DFT results

Q: What does r²SCAN+rVV10 give for BuPO3H2 adsorbed on bare RuO2(110) (coverage 0.85 per nm², reacted: split into C4H10PO3 (on Ru) and H (on O), 1 O-H bond opened) (remark: this method missed its lab check; the slab's magnetism is unchecked; the slab's magnetism is probably much exaggerated; other products may be lower)?
A: The reaction energy for chemisorption from the gas, with reaction at the surface (negative = exothermic) is -3.95 eV.

Q: What does PBE0-D3(BJ) give for gaseous Al(CH3CH(CH3)O)Cl2?
A: The central Al to ligand O bond distance is 1.663 angstrom, the central Al to ligand Cl bond distance is 2.083 angstrom, the intrinsic atomic orbital charge of the central Al atom is 1.18 e and the central-atom Al net charge from Bader charge analysis is 2.45 e.

Q: What does DFT-PBEsol give for Mg replacing Mo at the (112)[1-10] STGB in C11b MoSi2 (1 solute atom per 0.82 nm²) (remark: not checked against measurements)?
A: The solute-induced change in the work of separation per solute atom in the Rice-Wang model, lowest-energy site on either fracture surface (negative = embrittling) is -1.79 eV.

Task: estimate the DFT-r2SCAN result for interstitial Na at the intrinsic stacking fault on (111) in zinc telluride (ZnTe) [F-43m, No. 216] (in the q = +1 charge state).
Answer: sodium Bader net charge at the most energetically favourable site within the fault 0.83 e, nearest-neighbor distance of Na at the most stable fault site 2.904 angstrom, Bader charge of Na far from the fault 0.82 e and shortest interatomic distance to Na at a site far from the fault 2.83 angstrom

Task: estimate the scalar-relativistic CCSD(T) result for the palladium–antimony neutral-atom pair in isolation (lowest state found, impact parameter b = 0, vs. E_cm) (remark: not checked against measurements).
Answer: minimum internuclear distance at a collision energy of 1 eV 1.949 angstrom, minimum internuclear distance at a collision energy of 3 eV 1.860 angstrom, minimum internuclear distance at a collision energy of 10 eV 1.690 angstrom, minimum internuclear distance at a collision energy of 30 eV 1.481 angstrom, minimum internuclear distance at a collision energy of 100 eV 1.224 angstrom and minimum internuclear distance at a collision energy of 300 eV 0.972 angstrom

Q: What does LAK give for interstitial oxygen in a monoclinic HfO2(001) stack between Ti3AlC(001) electrodes (sheet concentration of 7.5×10¹³ cm⁻² in monoclinic-phase HfO2, located 7.6 Å from the electrode's outer atomic plane at interface 1) (remark: one site in one model; the defect moves or rebonds away from this site; a lone defect's would differ; far spins add noise; only one void was searched; not checked against measurements)?
A: The formation energy at the Fermi energy of the electrode, using the O2 molecule as the chemical potential reference is -4.72 eV.

Q: What does r²SCAN+rVV10 give for the reaction Si2H6(g) → Si2H5* + H* (dissociative adsorption) at the two atoms of one dimer (bare Si and bare Si) on clean Si(001)-(2×1) with a single subsurface Sn dopant atom just under the site (cell cross-section 2.36 nm² parallel to the surface)?
A: The interatomic distance of the newly created Si-Si bond in the reaction product is 2.34 angstrom and the formed H-Si bond length in the final state (FS) is 1.49 angstrom.

Q: What does HSE06-D3//r²SCAN+rVV10 give for HNMe2 adsorbed on GaN(0001), with NH2 on three in four of the top Ga atoms and NH3 on the rest (not dissociated, surface concentration 0.95E14 cm-2) (remark: not checked against measurements; the slab has an unscreened polarization field)?
A: The adsorption energy, defined as E(adsorbate/surface) − E(surface) − E(free adsorbate) is -0.47 eV.